DFT results

Al₄PAs₂Sb in Pm was studied in GFN1-xTB (tight binding), where its energy relative to the Pmm2 order equals 0.056 meV/atom.
Within HSE06, In₄PAs₃ in Pc (remark: doubtful: it includes the strain energy of another functional's geometry) is found to have an energy relative to the Pmm2 order of -0.111 meV/atom.
Nb4AsP3 in Fdd2 was studied in PBEsol, where its energy relative to the Pmm2 order equals 4.279 meV/atom.
GaAlPBi in Pm was studied in PBE, where its energy relative to the Pmm2 order equals 16.47 meV/atom.
NbW₃S₈ in Cmcm was studied in r²SCAN+SOC (remark: doubtful: it includes the strain energy of another functional's geometry), where its energy relative to the Pmm2 order equals -6.280 meV/atom.
Within LDA, Ga₃AlSb₄ in Fmm2 is found to have an energy relative to the Pmm2 order of 0.404 meV/atom.
Within rSCAN, WMo₃N₂ in P4̄m2 (P4̄m2 site ordering, fraction of unlike pairs = 33%) (remark: doubtful: it includes the strain energy of another functional's geometry) is found to have an energy relative to the Pmm2 order of 0.802 meV/atom.
Within PET-OMAD-S (machine-learned potential), WMoO₆ in Cmcm (Cmcm site ordering, fraction of unlike pairs = 67%) is found to have an energy relative to the Pmm2 order of 1.693 meV/atom.
Within PW91, Pb₄SSe₃ in I4/mmm (remark: doubtful: it includes the strain energy of another functional's geometry) is found to have an energy relative to the Pmm2 order of 0.247 meV/atom.
TaNbN₂ in Fdd2 was studied in PBE (remark: doubtful: it includes the strain energy of another functional's geometry), where its energy relative to the Pmm2 order equals 0.538 meV/atom.
Within AM05, Pb₄SSeTe₂ in Pmmm (remark: doubtful: it includes the strain energy of another functional's geometry) is found to have an energy relative to the Pmm2 order of 31.39 meV/atom.
Within GFN1-xTB (tight binding), W3MoSe8 in P63/mmc is found to have an energy relative to the Pmm2 order of 2.216 meV/atom.
Within Stillinger-Weber (force field), CdZnSeTe in Ima2 is found to have an energy relative to the Pmm2 order of 1.692 meV/atom.
Within LDA, Hf₃ZrO₈ in P1̄ (remark: doubtful: it includes the strain energy of another functional's geometry) is found to have an energy relative to the Pmm2 order of 0.106 meV/atom.
Ga₄PAs₃ in Pc was studied in GFN1-xTB (tight binding), where its energy relative to the Pmm2 order equals -0.256 meV/atom.
Within PET-OMat-S (machine-learned potential), Ga3AlAsP2Sb in Pm is found to have an energy relative to the Pmm2 order of -12.63 meV/atom.
Ga₄AsSb₃ in Fmm2 (Amm2 site ordering, fraction of unlike pairs = 50%) was studied in r2SCAN, where its energy relative to the Pmm2 order equals -3.339 meV/atom.
Within MACE-MPA-0 (machine-learned potential), ScBa2TaO6 in P4/mmm (P4/mmm order with 33% unlike pairs) is found to have an energy relative to the Pmm2 order of 0.736 meV/atom.
Within PBE, In₄PAs₂Sb in Amm2 is found to have an energy relative to the Pmm2 order of 10.16 meV/atom.
Sc₂InGaN₄ in Fmmm was studied in WC (remark: doubtful: it includes the strain energy of another functional's geometry), where its energy relative to the Pmm2 order equals 5.028 meV/atom.
Within WC, HgCdSeTe in P222₁ (remark: doubtful: it includes the strain energy of another functional's geometry) is found to have an energy relative to the Pmm2 order of -0.717 meV/atom.
InGaAsSb in Pm was studied in PBE, where its energy relative to the Pmm2 order equals 2.810 meV/atom.